When a Si atom (bonded to 2 H and 2 I, and to O of the surface) of intact adsorbed SiH2I2 on pristine α-Al<sub>2</sub>O<sub>3</sub>(0001) (areal coverage of 0.73 per square nanometer) is calculated with r²SCAN on r²SCAN+rVV10 geometries (remark: at best metastable, as a reacted form is lower), the Bader charge on Si in the ground state is 2.50 e, the Bader charge of Si with the core hole (hole charge included) is 1.52 e and the extra electrons in the adsorbate's Bader volumes with the core hole relative to the ground state (overestimate of charge transfer) is 0.34.

When the gas-phase ion-pair formation e⁻ + AlCl2(hfac) → AlCl(hfac)⁺ + Cl⁻ + e⁻ (hfac: hexafluoroacetylacetonato) is calculated with B2GP-PLYP-D3(BJ)//ωB97X-D3(BJ) (remark: not checked against measurements), the 0 K thermochemical threshold energy is 8.29 eV.

When gaseous AsH(CF3) (name: hydrido(trifluoromethyl)arsenic) is calculated with ωB97M-V//ωB97X-D3(BJ), the cation relaxation energy (E<sub>rearranged</sub> − E<sub>neutral</sub> geometry) is -1.03 eV and the energy of the relaxed anion relative to the anion at the neutral geometry is -0.12 eV.

We ran harmonic transition-state theory on r²SCAN+rVV10//rev-vdW-DF2 on Mo(CH<sub>2</sub>CHCHCH<sub>2</sub>)<sub>3</sub>* dissociation to Mo(CH<sub>2</sub>CHCHCH<sub>2</sub>)<sub>2</sub>(CH<sub>2</sub>CHCHCH)* + H* at the (110) surface of molybdenum (remark: the same calculation in rev-vdW-DF2 missed its lab check on barriers; the barrier may be far too high, as the path may not begin at the reactant's lowest pose) and found that its base-10 logarithm of the forward reaction rate constant in s⁻¹ at 200 °C is -30.8, its base-10 logarithm of the forward reaction rate constant in s⁻¹ at 300 °C is -23.1, its base-10 logarithm of the forward reaction rate constant in s⁻¹ at 400 °C is -17.8, its common logarithm of the rate constant of the back reaction in s⁻¹ per site, at 300 °C and unit coverages is -35.1 and its reactive sticking coefficient at 300 °C (log10) is 0.0.

When the reaction Ni(iPr-dad)2(g) + SiH4(g) → NiSi(s) + 10/3 CH3CHCH2(g) + 2 CH3CN(g) + 2 HCN(g) + 4 H2(g) (iPr-dad: 1,4-diisopropyl-1,4-diazabutadiene) is calculated with r²SCAN+rVV10//rev-vdW-DF2 (remark: this method missed its lab check, putting depositions too far uphill), the electronic energy change of the reaction, ΔE is 6.37 eV, the Δ<sub>r</sub>G at 200 °C, p<sub>i</sub> = 1 bar for every gas is -1.86 eV, the Δ<sub>r</sub>G at 300 °C, p<sub>i</sub> = 1 bar for every gas is -3.35 eV and the Δ<sub>r</sub>G at 400 °C, p<sub>i</sub> = 1 bar for every gas is -4.84 eV.

When isolated copper adatom on an unsupported 2H-WSe<sub>2</sub> monolayer is calculated with rev-vdW-DF2 (remark: not checked against measurements), the binding energy of the free neutral atom to the sheet (positive if bound) is 1.01 eV.

We ran RPBE//r²SCAN+rVV10 on the reaction Hf-O-H* + Sn(NMe2)4 → Hf-O-Sn(NMe2)3* + HNMe2 (next cycle's ligand exchange; following O-H* + HfCl4 → O-HfCl3* + HCl and then O-HfCl3* + H2O → O-HfCl2(OH)* + HCl and then O-HfCl2(OH)* + H2O → O-HfCl(OH)2* + HCl and then O-HfCl(OH)2* + H2O → O-Hf(OH)3* + HCl; the grafted Hf is bonded to one O and one OH of the surface) on α-cristobalite SiO<sub>2</sub>(101) with 4.9 Q3 silanols (single Si-OH) per nm² (1.63 nm² simulation cell) (remark: r2SCAN+rVV10 missed its lab check on barriers) and found that its forward reaction barrier from the adsorbed state is 0.11 eV, its transition-state energy relative to the separated reactants is 0.18 eV, its ΔE‡_rev (adsorbed products) is 0.44 eV and its overall activation energy, largest rise from any state to a later one, with desorption included is 0.26 eV.

We ran ωB97M-V/C-PCM//B3LYP-D4 on the aqueous reaction with reactants SiF<sub>2</sub>(OSiH<sub>3</sub>)<sub>2</sub> and H<sub>2</sub>O<sub>2</sub> and products SiF<sub>2</sub>(OOH)(OSiH<sub>3</sub>) and SiH<sub>3</sub>(OH) (1 M undissociated species in pure water, implicit solvent only) (remark: checked against only a few measurements) and found that its reaction Gibbs energy Δ<sub>r</sub>G at 25 °C is 41.8 kJ mol⁻¹.